Formula & Symmetry & Theory & Result \\
\hline
cubic Sr$_{2}$Ir & Fm$\bar{3}$m & PBEsol & volume per atom 30.2 Å^3/atom \\
orthorhombic ordered BaPdTe$_{0.25}$Se$_{0.75}$ & Imm2 & GAM & ΔE$_{f}$ -0.99 eV atom⁻¹ \\